DFT results

pristine GaAs(110), surface Ga atom (bonded to 3 As, and to Cl of the adsorbate; 0.4 Å below the adsorbate-free surface's top heavy atom; one of 2 alike) beside intact adsorbed TiCl4, θ = 0.74 nm⁻² by r2SCAN+rVV10 -> d_min(Ga–As) 2.42 angstrom, longest Ga–As bond length 2.53 angstrom, gallium–chlorine bond distance to the adsorbate 2.36 angstrom